First-principles data

According to PBEsol+U, Mg3ZnHg2S4Se2 (space group P1) has an orientationally averaged effective hole mass (harmonic average) of 0.440 m_0.
At the SCAN level, SiO2 (space group P6322) (-2% uniaxial strain along [1-100]) (remark: doubtful) shows an orientationally averaged effective hole mass (harmonic average) of 1.674 m_0.
At the AM05 level, SrS (space group Pm-3m) shows an orientationally averaged effective hole mass (harmonic average) of 0.414 m_0.
According to WC, Pb3SeO6 (space group R-3, No. 148) has an orientationally averaged effective hole mass (harmonic average) of 1.062 m_0.
According to r2SCAN+D3(BJ), the calcium titanium chloride CaTiCl5 (space group C2/c, No. 15) (remark: doubtful) has an orientationally averaged effective hole mass (harmonic average) of 4.721 m_0.
According to mBEEF, CaOF (space group C2/m, No. 12) ((001) biaxial strain, ε = +1.2%) (remark: doubtful) has an orientationally averaged effective hole mass (harmonic average) of 7.584 m_0.
According to PBEsol, AgLiAl2Te4 (space group I-4) has an orientationally averaged effective hole mass (harmonic average) of 0.371 m_0.
At the vdW-DF-C09 level, ScBi3Sb2Se9 (space group P3m1) shows an orientationally averaged effective hole mass (harmonic average) of 0.929 m_0.
At the r2SCAN+D3(BJ) level, C7H5NS5 (space group P-1, No. 2) (-1.5% [100] uniaxial strain) (remark: doubtful) shows an orientationally averaged effective hole mass (harmonic average) of 1.706 m_0.
According to r²SCAN, Mn2P2O7 (space group P21/c, No. 14) has an orientationally averaged effective hole mass (harmonic average) of 1.645 m_0 and a highest spin magnetic moment among all atomic sites of 4.588 μ_B.
At the PBEsol+D3(BJ) level, AsOF (space group Cc) (+2% biaxial strain in the (100) plane) shows an orientationally averaged effective hole mass (harmonic average) of 1.681 m_0.
According to HSE06, the magnesium bismuth oxide MgBi2O4 (space group C2/m, No. 12) (remark: doubtful) has an orientationally averaged effective hole mass (harmonic average) of 1.220 m_0.
According to PBEsol, the strontium copper oxide SrCu2O2 (space group I41/amd, No. 141) (+0.75% [110] uniaxial strain) has an orientationally averaged effective hole mass (harmonic average) of 0.690 m_0, an energy relative to the unstrained structure of 0.112 meV atom⁻¹ and a uniaxial stress (tension positive) of 0.434 GPa.
According to PBEsol, SrCaNI (space group P63mc, No. 186) (remark: doubtful) has an orientationally averaged effective hole mass (harmonic average) of 5.757 m_0.
At the HSE06 level, EuLiTeF (space group P4/nmm, No. 129) (remark: doubtful) shows an orientationally averaged effective hole mass (harmonic average) of 1.994 m_0.
At the r²SCAN level, SrMgS2O8 (space group R-3) (remark: doubtful) shows an orientationally averaged effective hole mass (harmonic average) of 3.113 m_0.
At the SCAN+rVV10 level, the barium lithium arsenide BaLi4As2 (space group R-3m, No. 166) shows an orientationally averaged effective hole mass (harmonic average) of 0.432 m_0.
At the PBEsol level, CuGaC4N4 (space group P-43m, No. 215) (remark: doubtful) shows an orientationally averaged effective hole mass (harmonic average) of 4.497 m_0.
According to mBEEF, SrGe2I6 (space group C2/m) (+2% biaxial strain in the (001) plane) (remark: doubtful) has an orientationally averaged effective hole mass (harmonic average) of 1.006 m_0.
According to GLLB-SC, the barium titanium oxide BaTiO3 (space group Amm2, No. 38) (+1.8% shear, axes [001] and [010]) (remark: doubtful) has an orientationally averaged effective hole mass (harmonic average) of 1.448 m_0.
According to PBEsol, Ag2PdF3Br (space group Amm2, No. 38) (remark: doubtful) has an orientationally averaged effective hole mass (harmonic average) of 1.554 m_0.
According to LDA (VWN), SbGaO3 (space group Cm) (remark: doubtful) has an orientationally averaged effective hole mass (harmonic average) of 1.487 m_0.
According to PBEsol, Pb4MgS3Se2 (space group I4mm, No. 107) (+3% shear, axes [100] and [001]) (remark: doubtful) has an orientationally averaged effective hole mass (harmonic average) of 0.238 m_0.
According to SOGGA, the gallium tantalum oxide GaTaO4 (space group P1, No. 1) (remark: doubtful) has an orientationally averaged effective hole mass (harmonic average) of 8.606 m_0.